{"formula": "TiSnS3", "sg": "P21/m", "xc": "HSE06", "computed band-gap energy [eV]": 1.13}
{"formula": "SrSnN2", "sg": "R-3m", "xc": "a fit to the RPA's screening (on r2SCAN's bands)", "inverse range of the dielectric screening [Å⁻¹]": 1.40}